Q: What does r2SCAN give for Y5Ru4Cu (space group P4/mmm)?
A: The Y–Ru nearest-neighbor distance is 2.88 angstrom and the Y–Cu nearest-neighbor distance is 3.02 angstrom.

Task: estimate the r2SCAN result for Ba2PtRhN2 (space group Pmmm, no. 47).
Answer: electric field gradient V_zz at Ba -14.9 ×10²¹ V/m², η_Q(Ba) 0.01, Ba NQCC (absolute value) 85.2 MHz, maximum barium nuclear quadrupole resonance (NQR) frequency 42.6 MHz, electric field gradient V_zz at Rh -14.3 ×10²¹ V/m² and η_Q(Rh) 0.18